Simulation summary

HfTiO4 (hafnium titanate) [Pca21] | DFT-r2SCAN | volumetric mass density: 7.42 g/cm3 | decomposition energy ΔEd (compound minus competing phases): 14 meV/atom | cohesive energy Ec: 7.29 eV/atom [measured: HfTiO4 (Pbcn): density = 7.21 g/cm³]
NaLiV2O6 [C2/c] | DFT-r2SCAN | volumetric mass density: 3.03 g/cm3 | decomposition energy ΔEd (compound minus competing phases): 6 meV/atom | cohesive energy Ec: 5.42 eV/atom
Pa5SiSb3 [P63/mcm] | r2SCAN+rVV10 | volumetric mass density: 11.63 g/cm3 | cohesive energy Ec: 5.89 eV/atom | density of states at the Fermi energy: 1.376 per eV per atom
Sc2Zr4NbIr3 [P4/mbm] | DFT-r2SCAN | volumetric mass density: 9.04 g/cm3 | decomposition energy ΔEd (compound minus competing phases): 122 meV/atom | cohesive energy Ec: 6.47 eV/atom | density of states at the Fermi energy: 0.75 per eV per atom
tetragonal CsAuCl3 perovskite [I4/mmm] | DFT-r2SCAN | volumetric mass density: 4.74 g/cm3 | decomposition energy ΔEd (compound minus competing phases): -21 meV/atom | cohesive energy Ec: 2.87 eV/atom
(HF)3(OF2) [P1], without spin polarization | r2SCAN+rVV10 | volumetric mass density: 1.96 g/cm3 | cohesive energy Ec: 2.70 eV/atom
Cu2SeS [P-4m2] | DFT-r2SCAN | volumetric mass density: 5.31 g/cm3 | decomposition energy ΔEd (compound minus competing phases): 13 meV/atom | cohesive energy Ec: 3.56 eV/atom | density of states at the Fermi energy: 0.82 per eV per atom
Rh3H8 [Pm-3m] | DFT-r2SCAN | volumetric mass density: 7.11 g/cm3 | cohesive energy Ec: 3.21 eV/atom | density of states at the Fermi energy: 0.29 per eV per atom
KLa2CuTeS3 [Cmcm] | DFT-r2SCAN | volumetric mass density: 4.49 g/cm3 | decomposition energy ΔEd (compound minus competing phases): 27 meV/atom | cohesive energy Ec: 4.79 eV/atom
LiN [P4/mbm] | DFT-r2SCAN | volumetric mass density: 1.86 g/cm3 | decomposition energy ΔEd (compound minus competing phases): 13 meV/atom | cohesive energy Ec: 3.56 eV/atom | density of states at the Fermi energy: 0.25 per eV per atom
RbAu (rubidium auride) [P-4m2] | DFT-r2SCAN | volumetric mass density: 6.42 g/cm3 | decomposition energy ΔEd (compound minus competing phases): 44 meV/atom | cohesive energy Ec: 2.37 eV/atom | density of states at the Fermi energy: 0.24 per eV per atom [measured: RbAu (CsCl type, Pm-3m): density = 6.78 g/cm³]
Pb2ZnWO6 (lead zinc tungstate) [R3] | DFT-r2SCAN | volumetric mass density: 9.69 g/cm3 | decomposition energy ΔEd (compound minus competing phases): 43 meV/atom | cohesive energy Ec: 5.00 eV/atom
chalcopyrite CuBSe2 [I-42d] | r2SCAN+rVV10 | volumetric mass density: 5.77 g/cm3 | cohesive energy Ec: 4.15 eV/atom
La4H9 [I4/mmm] | r2SCAN+rVV10 | volumetric mass density: 5.28 g/cm3 | decomposition energy ΔEd (compound minus competing phases): -3 meV/atom | cohesive energy Ec: 3.67 eV/atom | density of states at the Fermi energy: 0.22 per eV per atom
ThAg2 [P6/mmm] | DFT-PBEsol | volumetric mass density: 11.27 g/cm3 | density of states at the Fermi energy: 0.49 per eV per atom
CsCl-type AuCd | DFT-r2SCAN | volumetric mass density: 13.65 g/cm3 | decomposition energy ΔEd (compound minus competing phases): 5 meV/atom | cohesive energy Ec: 2.46 eV/atom | density of states at the Fermi energy: 0.24 per eV per atom [measured: AuCd (trigonal, P31m): density = 14.02 g/cm³ (298 K, X-ray density, X-ray diffraction)]
ZnF2 (zinc fluoride) [I41/amd] | DFT-r2SCAN | volumetric mass density: 4.48 g/cm3 | decomposition energy ΔEd (compound minus competing phases): 42 meV/atom | cohesive energy Ec: 3.63 eV/atom [measured: ZnF2 (P42/mnm): cohesive energy = 3.63 eV per atom (heats of formation); ZnF2 (tetragonal, P42/mnm): density = 4.84 g/cm³]
Sr2PdAg3 [Cm] | DFT-r2SCAN | volumetric mass density: 6.82 g/cm3 | decomposition energy ΔEd (compound minus competing phases): 18 meV/atom | cohesive energy Ec: 3.08 eV/atom | density of states at the Fermi energy: 0.37 per eV per atom
PbZn(SCN)4 [C2] | DFT-r2SCAN | volumetric mass density: 2.76 g/cm3 | decomposition energy ΔEd (compound minus competing phases): 309 meV/atom | cohesive energy Ec: 4.62 eV/atom [measured: PbZn(SCN)4 (orthorhombic): density = 2.95 g/cm³ (calculated from X-ray cell)]
LiBeSb [F-43m] | DFT-PBEsol | volumetric mass density: 4.61 g/cm3
PdP2Br4 [Immm] | rev-vdW-DF2 | volumetric mass density: 3.31 g/cm3 | decomposition energy ΔEd (compound minus competing phases): 121 meV/atom
CaCd2Sb2 [P-3m1] | r2SCAN+rVV10 | volumetric mass density: 5.94 g/cm3 | decomposition energy ΔEd (compound minus competing phases): -56 meV/atom | cohesive energy Ec: 2.67 eV/atom
BiInO3 (bismuth indate) [R3c] | DFT-r2SCAN | volumetric mass density: 8.52 g/cm3 | decomposition energy ΔEd (compound minus competing phases): 31 meV/atom | cohesive energy Ec: 4.18 eV/atom
Li2MgSnTe4 [I-4] | r2SCAN+rVV10 | volumetric mass density: 4.27 g/cm3 | decomposition energy ΔEd (compound minus competing phases): 14 meV/atom | cohesive energy Ec: 3.08 eV/atom